EAM (force field) predicts that CoNi4Al5 (P3m1) (at 8 GPa) has an atomic volume of 12 A^3/atom.